Calculated properties

Compound & Case & Functional & Remark & Result \\
\hline
Li-B codoped zincblende ZnO with 4.17% and 4.17% of the cations replaced, respectively & unstressed, disorder represented by a single Zn$_{44}$Li$_2$B$_2$O$_{48}$ quasirandom cell & DFT (PBEsol) & not checked against measurements & cell length a 4.495 Å \\
amorphous ternary oxide containing indium and zinc in a mole ratio of 1 to 2 & O atom (bonded to 4 Zn at 1.93 to 2.00 Å), non-defective cell, melt-quench realization 3 & r2SCAN with semicore states & such values missed their lab check; a learned potential made the glass; the sign means little, as η is near 1 & ¹⁷O quadrupole coupling constant (C_Q) 1.99 MHz \\